MACE-MPA-0 (machine-learned potential) gives Co2AuSn (P4/mmm) a bulk modulus B of 131 GPa.
DFT-r2SCAN predicts that layered perovskite F4K2Mn has a bulk modulus B of 50 GPa.
rev-vdW-DF2 predicts that CaI4Sn (#12) has a bulk modulus B of 14 GPa.
DFT-r2SCAN gives RuCuCo2Al4 (I4/mmm) a bulk modulus B of 187 GPa.
GFN1-xTB (tight binding) gives AlAs7B6 (#146) a bulk modulus B of 137 GPa.
DFT-PBEsol gives AsP (#12) a bulk modulus B of 60 GPa.
DFT-r2SCAN gives LaPd4Ag (F-43m) a bulk modulus B of 127 GPa.
optB88-vdW gives BrHOPb (#186) a bulk modulus B of 40 GPa.
DFT-PBEsol predicts that Co4CuNi2Pt (#99) has a bulk modulus B of 227 GPa.
SevenNet-0 (machine-learned potential) gives CuNb4PtW2 (#166) a bulk modulus B of 204 GPa.
PET-OMat-S+D3(BJ) (machine-learned potential) gives AlS2 (P-1) (on the lattice of GaS2) (remark: doubtful: it relaxed to a cell whose proportions differ from the given one's by over 8%) a bulk modulus B of 21 GPa.
DFT-r2SCAN predicts that BCo2 (#140) has a bulk modulus B of 279 GPa.
HISS gives Lu2Ni2O7 (#227) a bulk modulus B of 242 GPa.
PET-OMat-S (machine-learned potential) gives Al2AsGaInSb3 (#6) a bulk modulus B of 47 GPa.
DFT-r2SCAN gives Al6CoNi2Ru (#156) a bulk modulus B of 148 GPa.
PET-OMat-S (machine-learned potential) predicts that Ir7Fe2 (P-31m) (remark: not the ground state) has a bulk modulus B of 121 GPa.
MACE-MPA-0 (machine-learned potential) gives AuCrPd6 (#123) (remark: not the ground state) a bulk modulus B of 144 GPa.
DFT-PBEsol predicts that CHf2S MAX phase has a bulk modulus B of 195 GPa.
MACE-MPA-0 (machine-learned potential) predicts that SSbSc2 (#166) has a bulk modulus B of 70 GPa.
PET-OMat-S (machine-learned potential) gives Ag2AuSn4 (#12) a bulk modulus B of 56 GPa.
DFT-PBEsol gives SiGe (Pnnm) (on the lattice of SiSn) a bulk modulus B of 22 GPa.
SevenNet-0 (machine-learned potential) predicts that Sc3BiO7 (Cmcm) has a bulk modulus B of 153 GPa.
PET-MAD-S 1.6 (machine-learned potential) gives Cd3MgS2Te2 (#25) a bulk modulus B of 47 GPa.
SevenNet-0 (machine-learned potential) gives Ge2Mo5Ti (#115) a bulk modulus B of 224 GPa.
r2SCAN+rVV10 predicts that Ca2CrIO3 (#129) has a bulk modulus B of 56 GPa.
PET-OMAD-S (machine-learned potential) predicts that BaCa2CdMgZn2 (#160) has a bulk modulus B of 23 GPa.
DFT-PBEsol gives FeGaTi (#107) a bulk modulus B of 161 GPa.
DFT-r2SCAN gives MgCd5S6 (C222) a bulk modulus B of 61 GPa.
DFT-r2SCAN predicts that C2Fe2Y (#139) has a bulk modulus B of 177 GPa.
DFT-r2SCAN gives AlIr6Zn5 (#71) a bulk modulus B of 234 GPa.
DFT-PBEsol predicts that Heusler Co2SnV has a bulk modulus B of 198 GPa.
PET-OMat-S (machine-learned potential) gives CoMo5Ta2 (#47) a bulk modulus B of 227 GPa.